First-principles data

Task: estimate the r2SCAN+rVV10 shifted to the HSE06 gap result for CrPoBr (P3m1).
Answer: n(E ⊥ c) at 589 nm 4.23 and refractive index along the c axis at 589 nm 3.58

Q: What does r2SCAN+rVV10 shifted to the HSE06 gap give for Ga₂Sr₃Sb₄ (C2/c)?
A: The n (λ = 589 nm, E at 45° to c) is 3.85, the real part of the refractive index at 589 nm with the electric field 43° off the a axis is 4.42 and the refractive index at 589 nm for light polarized along b is 4.68.

Q: What does r2SCAN shifted to the HSE06 gap give for alpha-KAlN₄H₈?
A: The index of refraction for a-polarized light (589 nm) is 1.56, the refractive index at 589 nm for light polarized along b is 1.59 and the refractive index along the c axis at 589 nm is 1.59.

Task: estimate the r2SCAN+rVV10 shifted to the HSE06 gap result for ErY3S6 (R-3).
Answer: n(E ⊥ c) at 589 nm 2.45 and refractive index along the c axis at 589 nm 2.41

Task: estimate the r2SCAN+rVV10 shifted to the HSE06 gap result for C₁₀H₁₇NO₅S (P1̄).
Answer: real part of the refractive index at 589 nm with the electric field 36° off the a axis 1.59, n(589 nm) at 36° from the b axis 1.60 and n(589 nm) at 54° from the b axis 1.63

Q: What does r2SCAN shifted to the HSE06 gap give for K5ClF4 (R-3m)?
A: The n(E ⊥ c) at 589 nm is 1.45 and the refractive index along the c axis at 589 nm is 1.46.

Q: What does r2SCAN shifted to the HSE06 gap give for SnBa₃O₅ (I4/mcm)?
A: The n(E ⊥ c) at 589 nm is 1.96 and the refractive index along the c axis at 589 nm is 1.97.

Task: estimate the r2SCAN+U shifted to the HSE06 gap result for GaFe₂YSr₂O₇ (Cc).
Answer: refractive index at 589 nm for light polarized along b 2.01, n (λ = 589 nm, E at 23° to c) 2.01 and real part of the refractive index at 589 nm with the electric field 11° off the a axis 2.04

Task: estimate the r2SCAN+rVV10 shifted to the HSE06 gap result for NpO₅Se (P2₁/m).
Answer: n (λ = 589 nm, E at 27° to c) 1.93, refractive index at 589 nm for light polarized along b 1.99 and real part of the refractive index at 589 nm with the electric field 29° off the a axis 2.00

Q: What does r2SCAN shifted to the HSE06 gap give for gamma-lithium beryllium silicate?
A: The index of refraction for a-polarized light (589 nm) is 1.61, the refractive index at 589 nm for light polarized along b is 1.61 and the refractive index along the c axis at 589 nm is 1.60.
Measurements on Li2BeSiO4 (Pc) find a refractive index of 1.628 (at 589 nm, middle principal value). Measurements on Li2BeSiO4 (liberite, Pc) find a refractive index of 1.622 (at 589 nm, least principal value).

Task: estimate the r2SCAN+rVV10 shifted to the HSE06 gap result for Na2MoS4 (P21/m).
Answer: n (λ = 589 nm, E at 29° to c) 2.92, real part of the refractive index at 589 nm with the electric field 11° off the a axis 2.92 and refractive index at 589 nm for light polarized along b 3.01

Task: estimate the r2SCAN+rVV10 shifted to the HSE06 gap result for In₂ZnTeS₃ (P1).
Answer: n(589 nm) at 59° from the b axis 2.74, real part of the refractive index at 589 nm with the electric field 38° off the a axis 2.76 and n (λ = 589 nm, E at 28° to c) 2.89

Q: What does r2SCAN+rVV10 shifted to the HSE06 gap give for Cd₅SrCl₁₂ (C2/m)?
A: The index of refraction at 589 nm for light polarized perpendicular to the ab-plane is 1.82, the refractive index at 589 nm for light polarized along b is 1.86 and the index of refraction for a-polarized light (589 nm) is 1.86.

Task: estimate the r2SCAN+U shifted to the HSE06 gap result for Ni₆LiO₆F (I4/mmm).
Answer: n(E ⊥ c) at 589 nm 2.16 and refractive index along the c axis at 589 nm 2.10

Task: estimate the r2SCAN+U shifted to the HSE06 gap result for UGd₃O₄Cl₄ (Pmm2).
Answer: index of refraction for a-polarized light (589 nm) 2.08, refractive index at 589 nm for light polarized along b 2.08 and refractive index along the c axis at 589 nm 2.03

Task: estimate the r2SCAN shifted to the HSE06 gap result for V₄MgCu₃O₁₄ (P1).
Answer: real part of the refractive index at 589 nm with the electric field 45° off the a axis 1.94, n(589 nm) at 43° from the b axis 2.15 and n (λ = 589 nm, E at 31° to c) 2.16

Q: What does r2SCAN shifted to the HSE06 gap give for Mo₂PmCsO₈ (P3̄m1)?
A: The n(E ⊥ c) at 589 nm is 1.78 and the refractive index along the c axis at 589 nm is 1.81.

Q: What does r2SCAN shifted to the HSE06 gap give for RbNpTiO5 (C2/c)?
A: The real part of the refractive index at 589 nm with the electric field 15° off the a axis is 1.93, the refractive index at 589 nm for light polarized along b is 2.02 and the n (λ = 589 nm, E at 11° to c) is 2.11.

Q: What does r2SCAN+rVV10 shifted to the HSE06 gap give for UP2S6 (P42/m)?
A: The n(E ⊥ c) at 589 nm is 2.28 and the refractive index along the c axis at 589 nm is 2.48.

Q: What does r2SCAN shifted to the HSE06 gap give for La2NSeF (C2/m)?
A: The real part of the refractive index at 589 nm with the electric field 15° off the a axis is 2.40, the n (λ = 589 nm, E at 51° to c) is 2.49 and the refractive index at 589 nm for light polarized along b is 2.53.

Q: What does r2SCAN+rVV10 shifted to the HSE06 gap give for ordered LiInTe₀.₅S₁.₅ (C2)?
A: The real part of the refractive index at 589 nm with the electric field 29° off the a axis is 2.43, the refractive index at 589 nm for light polarized along b is 2.47 and the n (λ = 589 nm, E at 55° to c) is 2.47.

Task: estimate the r2SCAN+rVV10 shifted to the HSE06 gap result for ordered AgIn₀.₅Al₀.₅Se₂ (I4̄).
Answer: n(E ⊥ c) at 589 nm 2.88 and refractive index along the c axis at 589 nm 2.79

Q: What does r2SCAN+rVV10 shifted to the HSE06 gap give for C₁₉H₁₄FN₃O₃ (P1̄)?
A: The n(589 nm) at 38° from the b axis is 1.65, the real part of the refractive index at 589 nm with the electric field 24° off the a axis is 1.84 and the n (λ = 589 nm, E at 43° to c) is 2.11.

Q: What does r2SCAN shifted to the HSE06 gap give for Cu2GeSe3 (Cmc21)?
A: The index of refraction for a-polarized light (589 nm) is 3.28, the refractive index at 589 nm for light polarized along b is 3.15 and the refractive index along the c axis at 589 nm is 3.26.